Computed values

Calculations on orthorhombic Ti7Mn8Sn5 [Cmcm] with DFT (r2SCAN) yield a volume per atom of 17 Å³ per atom.